BaCl4Pb [P4/mmm, No. 123], (101) face, slab thickness = 16.3 Å / r2SCAN meta-GGA / CBM depth below vacuum: 3.6 eV
Pb7S3Se4 [C2/m, No. 12], (100) face, slab thickness = 8.6 Å / HSE06 hybrid DFT / CBM depth below vacuum: 3.8 eV
Mg2NiO3 [P-3m1, No. 164], (11-20) face, slab thickness = 4.5 Å / r2SCAN+rVV10 / CBM depth below vacuum: 3.0 eV
Bi2Se2Te [R3m, No. 160], sheet, number of layers: 3 / DFT-LDA (remark: doubtful) / CBM depth below vacuum: 4.6 eV